Computed values

elementary step Mo(NH)(PF3)4* → Mo(PF3)4* + NH* on the Mo/N termination of β-Mo2N(001) by harmonic transition-state theory on RPBE//rev-vdW-DF2 (remark: a bond is so stretched that an adsorbate may be little more than its pieces; further bonds break past the saddle) => log10(kf/s⁻¹) at 200 °C 8.9, log10(kf/s⁻¹) at 300 °C 9.7, log10(kf/s⁻¹) at 400 °C 10.3
the reaction Si3H8* → SiH3SiH2SiH2* + H* on Si-terminated MnP-type RhSi(011) (axes b < a < c) by harmonic transition-state theory on RPBE//rev-vdW-DF2 (remark: it probably has a faster way to split; the reactant is unbound in this method, so this means little) => log10(kf/s⁻¹) at 200 °C 12.8, log10(kf/s⁻¹) at 300 °C 12.8, log10(kf/s⁻¹) at 400 °C 12.9
CH3OH* → CH3* + OH* on Mo(110) precovered with 8.9 Cl atoms/nm², lateral cell area: 1.12 nm² by harmonic transition-state theory on rev-vdW-DF2 (remark: this method missed its lab check on clean surfaces' barriers; the layer rearranges into a higher form than its reference, and a lower one may exist) => log10(kf/s⁻¹) at 200 °C -4.9, log10(kf/s⁻¹) at 300 °C -2.1, log10(kf/s⁻¹) at 400 °C -0.1, log10 of the site-normalized backward rate constant in s⁻¹ at unit coverages, 300 °C -2.2, log10 of the probability of reaction per impinging gas molecule at 300 °C, provided the layer does not block it -15.0
SiH2I2* → SiHI2* + H* step on a CoSi(100) slab with Co/Si termination and 2.6 acac per nm² already adsorbed, 1.56 nm² cell, acac: acetylacetonate by harmonic transition-state theory on optB88-vdW//rev-vdW-DF2 (remark: the same calculation in rev-vdW-DF2 missed its lab check on clean surfaces' barriers; it may split as it lands) => log10(kf/s⁻¹) at 200 °C 11.4, log10(kf/s⁻¹) at 300 °C 11.7, log10(kf/s⁻¹) at 400 °C 12.0